Zn3CoAl8O16 [#115] by r2SCAN+U shifted to the HSE06 gap -> refractive index in the long-wavelength limit 1.76, optical permittivity ε_opt 3.10, RI at 589 nm 1.78, long-wavelength Δn 0.000, birefringence value (Δn) at λ = 589 nm 0.000, V_d 61
Fr3Mn2Br8 [#166] by r2SCAN+U+rVV10 -> magnitude of the spin contribution to the manganese magnetic moment in the presence of SOC 4.24 μB, net μ_spin (SOC) 9.01 μB per formula unit
Cs2MnSe2 [Ibam] by r2SCAN+rVV10 -> average Bader volume per Cs atom 40.0 Å3, average Bader volume per Mn atom 14.2 Å3, average Bader volume per Se atom 41.6 Å3
Ba7LaRh3 [#160] by r2SCAN+rVV10 -> Ba 5p orbital occupancy per atom 6.0, barycentre of the filled part of the Ba 5p band referenced to the Fermi energy -14.00 eV, La 5d orbital occupancy per atom 2.2, barycentre of the filled part of the La 5d band referenced to the Fermi energy -1.81 eV, La 4f orbital occupancy per atom 0.2, barycentre of the filled part of the La 4f band referenced to the Fermi energy -1.88 eV